Simulation summary

CoFeNiO₄ (#74), neutral O vacancy (V(O)) (next to 1 Co, 1 Fe and 2 Ni), periodic cell with 28 atoms / r²SCAN / total magnetization of the cell 34 μ_B / maximum atom-resolved spin moment 3.783 μ_B
CsCl2 (I4/mmm), neutral H interstitial, 30-atom cell / EV93 / total magnetization of the cell 1 μ_B
SrBi₂O₄ (#12), P on the O site (P(O)) (site 2 of 4), 1 of 16 replaced / PBEsol / total magnetization of the cell 1 μ_B / maximum atom-resolved spin moment 0.848 μ_B
BaO2 (Cmce), F substituting for O (site 1 of 2), 1 in 16 / PBEsol+D3 / total magnetization of the cell 1 μ_B / maximum atom-resolved spin moment 0.332 μ_B
pyroxene CaZnGe₂O₆, In on the Ge site (In(Ge)), 1 of 8 replaced / r²SCAN+D3(BJ) / total magnetization of the cell 1 μ_B / maximum atom-resolved spin moment 0.381 μ_B
BiTaO4 (P-1), Ni substituting for Bi (site 2 of 2), 12.5% Ni / r²SCAN / total magnetization of the cell 1 μ_B / maximum atom-resolved spin moment 0.777 μ_B
Mg₆CdZnS₈ (#123), As on the S site (As(S)) (next to 6 Mg), 1 of 16 replaced / PBEsol (remark: doubtful) / total magnetization of the cell 0.349 μ_B / maximum atom-resolved spin moment 0.141 μ_B
Si₆C₅Ge (#21), neutral Si vacancy (V(Si)) (4-fold site), periodic cell with 48 atoms / r²SCAN / total magnetization of the cell 2 μ_B / maximum atom-resolved spin moment 0.388 μ_B
SiO₂ (#5), vanadium on the Si site (site 4 of 4), 5% V doping / TM / total magnetization of the cell 1 μ_B / maximum atom-resolved spin moment 0.907 μ_B
InAl2As3 (P3m1), Ge substituting for As (site 2 of 6), 1 in 24 / r²SCAN (remark: doubtful: the moment doesn't fit the electron count, so bands are partly filled on this k-mesh) / total magnetization of the cell 0.559 μ_B / maximum atom-resolved spin moment 0.054 μ_B
orthorhombic CuGeO₃, Al on the Cu site (Al(Cu)), 1 of 8 replaced / r²SCAN+D3(BJ) (remark: not the ground state) / total magnetization of the cell 6 μ_B / maximum atom-resolved spin moment 0.680 μ_B
RbZn2BO3Br2 (R32), S substituting for Br, 1 in 8 / r²SCAN+D4 / total magnetization of the cell 1 μ_B / maximum atom-resolved spin moment 0.572 μ_B
reidite (ZrSiO₄) (#88), C on the O site (C(O)), 1 of 16 replaced / r²SCAN+rVV10 / total magnetization of the cell 2 μ_B / maximum atom-resolved spin moment 0.932 μ_B
ScIn₃Al₄N₈ (#5), C on the N site (C(N)) (site 1 of 4), 1 of 16 replaced / r²SCAN / total magnetization of the cell 1 μ_B / maximum atom-resolved spin moment 0.402 μ_B
SrMg2Ti2O7 (Imm2), neutral Ti vacancy, 24-atom cell / PBEsol+U (remark: doubtful: the moment doesn't fit the electron count, so bands are partly filled on this k-mesh) / total magnetization of the cell 3.379 μ_B / maximum atom-resolved spin moment 0.637 μ_B
Na₂PbMnCl₆ (#146), Br on the Cl site (Br(Cl)) (site 1 of 2), 1 of 24 replaced / r²SCAN+rVV10 / total magnetization of the cell 20 μ_B / maximum atom-resolved spin moment 4.567 μ_B
CaPdF₄ (#140), Sc on the Ca site (Sc(Ca)), 1 of 4 replaced / mBEEF / total magnetization of the cell 1 μ_B / maximum atom-resolved spin moment 0.253 μ_B
Hf₃TiS₇Se (#8), neutral S vacancy (V(S)) (site 3 of 7), periodic cell with 36 atoms / r²SCAN+D3(BJ) / total magnetization of the cell 2 μ_B / maximum atom-resolved spin moment 0.596 μ_B
Zr₂TiGeO₈ (#35), neutral Zr vacancy (V(Zr)) (site 2 of 2), periodic cell with 24 atoms / LAK / total magnetization of the cell 4 μ_B / maximum atom-resolved spin moment 0.981 μ_B
Ra₂TeF₂ (#139), Sb on the Te site (Sb(Te)), 1 of 5 replaced / r²SCAN+D3(BJ)-ATM / total magnetization of the cell 1 μ_B / maximum atom-resolved spin moment 0.587 μ_B
BaTiO3 (Amm2), Cs substituting for Ba, 1 in 8 / r²SCAN (remark: doubtful) / total magnetization of the cell 0.333 μ_B / maximum atom-resolved spin moment 0.026 μ_B
Mo₃S₅Te, I on the S site (I(S)) (site 3 of 5) in a sheet, 1 of 15 replaced / PBEsol / total magnetization of the cell 1 μ_B / maximum atom-resolved spin moment 0.238 μ_B
CaV2O6 (C2/m), Te substituting for V, 16.7% Te / r²SCAN (remark: doubtful: the cell isn't fully relaxed) / total magnetization of the cell 1 μ_B / maximum atom-resolved spin moment 0.161 μ_B
W₂MoSe₂Te₄ (#187), Fe on the Mo site (Fe(Mo)), 1 of 4 replaced / TM (remark: doubtful: the moment doesn't fit the electron count, so bands are partly filled on this k-mesh) / total magnetization of the cell 2.23 μ_B / maximum atom-resolved spin moment 2.393 μ_B
BaSr₂CaTe₄ (#10), Sb on the Te site (Sb(Te)) (next to 1 Ba, 2 Ca and 3 Sr), 1 of 16 replaced / DD-r²SCANH / total magnetization of the cell 1 μ_B / maximum atom-resolved spin moment 0.474 μ_B
CsSnFBr₂ (#2), neutral native Br interstitial (Brᵢ), periodic cell with 30 atoms / r²SCAN+rVV10 / total magnetization of the cell 1 μ_B / maximum atom-resolved spin moment 0.141 μ_B
Ti₂Fe₂IrRhAl₂ (#115), neutral Ir-on-Al antisite defect (Ir(Al)), periodic cell with 32 atoms / PBEsol (remark: doubtful) / total magnetization of the cell 2 μ_B
Sr₂PdO₄ (#55), N on the O site (N(O)) (next to 1 Pd), 1 of 16 replaced / r²SCAN+rVV10 / total magnetization of the cell 1 μ_B / maximum atom-resolved spin moment 0.683 μ_B
Sn5Ge10Si (P3m1), neutral Ge vacancy (site 8 of 10), 48-atom cell / r²SCAN (remark: doubtful) / total magnetization of the cell 0.222 μ_B / maximum atom-resolved spin moment 0.057 μ_B
In₃GaP₄ (#24), neutral P-on-In antisite defect (P(In)) (site 2 of 3), periodic cell with 32 atoms / PBEsol+D3(BJ) (remark: doubtful) / total magnetization of the cell 0.002 μ_B
CsCu₂Cl₂I (#11), neutral native I interstitial (Iᵢ), periodic cell with 24 atoms / r²SCAN+D3(BJ) / total magnetization of the cell 1 μ_B / maximum atom-resolved spin moment 0.270 μ_B
SnTeS4 (Pmn21), Ga substituting for Te, 1 in 4 / r²SCAN+D3(BJ) (remark: doubtful: the moment doesn't fit the electron count, so bands are partly filled on this k-mesh) / total magnetization of the cell 0.537 μ_B / maximum atom-resolved spin moment 0.061 μ_B